r2SCAN gives InSbS₂ (Pc) an electronic dielectric constant of 11.54, a min. optical phonon freq. (Γ point) of 42 cm⁻¹, a max. Gamma-point phonon frequency (incl. LO/TO splitting) of 359 cm⁻¹ and a mean polar phonon frequency of 66 cm⁻¹.